DFT results

Task: estimate the TASK result for a V_O–2F complex near the o-HfO2(100)/a-SiO2 interface (d = 0.3 Å from interface 1, in the o-HfO2 region) (remark: one site in one model; shallow levels aren't counted).
Answer: stable charge state (E_F at VBM of orthorhombic HfO2) 2 e and stable charge state with the Fermi level at the CBM of orthorhombic HfO2 0.00 e